Hf1 O2 (Pca2₁), (Sr(Hf) + V(O)) complex, charge +1, spin 1/2, on the O site with 3 Hf at a mean 2.10 Å, about C1 symmetry, nucleus: Sr with 7 O at 2.30 to 2.72 Å, part of the defect, 2.67 Å from the atom with the most spin | PBEsol on HSE06 geometries (remark: this charge is never the stable one; the electron may be partly the host's own; the isotropic part lacks core polarization) | isotropic hyperfine interaction constant A_iso for ⁸⁷Sr: -0.41 MHz | ⁸⁷Sr anisotropic hyperfine coupling b (A∥ = a + 2b): -1.51 MHz